Simulation summary

Zr2Se (P63/mmc) by r2SCAN → magnetic moment per atom 0.00 μB/atom
In2SeS (R3m) by optB86b-vdW → V/N 28.1 A^3/atom
ilmenite-type CuVO3 (#148) by r2SCAN → formation energy -1.93 eV/atom
Nb13Rh3 intermetallic (#38), interstitial He atom by r2SCAN (remark: in a cell of 16 atoms) → He–host binding energy for a single guest atom -3.55 eV, excess volume of the cell with one added He atom over the pristine cell 6.6 Å³
Li2CaGeO4 (#121), (001) face by HSE06, as a correction to r2SCAN+rVV10 → ionisation energy calculated with HSE06 6.11 eV, EA (HSE06, most stable surface) -0.06 eV
Mn2As2O7 (#12) by r2SCAN+U, with faces that a learned potential relaxed and DFT didn't → E_f (5 nm NP, from slabs relaxed by MLIP, not DFT) -1.673 eV/atom
Nd4O4Se3 (#38), (010) face by r2SCAN → r2SCAN-calculated energy of nondissociative adsorption of H2 -0.14 eV
lanthanum cobalt silicide (LaCo8Si5) (#140) by r2SCAN → formation energy -0.41 eV/atom